1. VTcB₂ (#26): the RPA on formation and cohesion (on PBEsol's orbitals) ACFDT-RPA formation energy -0.62 eV/atom, RPA atomization energy per atom 6.34 eV/atom
2. SrAl₄ (#139): the RPA on formation and cohesion (on PBEsol's orbitals) ACFDT-RPA formation energy -0.27 eV/atom, RPA atomization energy per atom 3.14 eV/atom
3. Sr₂Ti₃O₈ (#12): the RPA on formation and cohesion (on PBEsol's orbitals) (remark: from hcp Ti) ACFDT-RPA formation energy -3.25 eV/atom
4. CuAs2Cl (C2/m): the RPA on formation and cohesion (on PBEsol's orbitals) (remark: from grey As) ACFDT-RPA formation energy -0.31 eV/atom
5. TlF₃ (#167): the RPA on formation and cohesion (on PBEsol's orbitals) ACFDT-RPA formation energy -1.75 eV/atom, RPA atomization energy per atom 2.73 eV/atom [experiment: TlF3 (Pnma): formation enthalpy = -573.2 kJ/mol, or -1.485 eV/atom (298 K)]
6. Pd₃Sb (#225): the RPA on formation and cohesion (on PBEsol's orbitals) ACFDT-RPA formation energy -0.42 eV/atom, RPA atomization energy per atom 3.74 eV/atom
7. Y2InAs (Cmcm): the RPA on formation and cohesion (on PBEsol's orbitals) (remark: from fcc In and grey As) ACFDT-RPA formation energy -1.09 eV/atom
8. Pd₆Si₂B (#189): the RPA on formation and cohesion (on PBEsol's orbitals) ACFDT-RPA formation energy -0.51 eV/atom, RPA atomization energy per atom 4.44 eV/atom
9. La₂CeO₅ (#55): the RPA on formation and cohesion (on PBEsol's orbitals) ACFDT-RPA formation energy -3.57 eV/atom
10. L12 YTl₃: the RPA on formation and cohesion (on PBEsol's orbitals) ACFDT-RPA formation energy -0.29 eV/atom, RPA atomization energy per atom 2.90 eV/atom
11. Zr₂Ir (#140): the RPA on formation and cohesion (on PBEsol's orbitals) (remark: from hcp Zr) ACFDT-RPA formation energy -0.68 eV/atom
12. CsCl-type LaTl: the RPA on formation and cohesion (on PBEsol's orbitals) ACFDT-RPA formation energy -0.47 eV/atom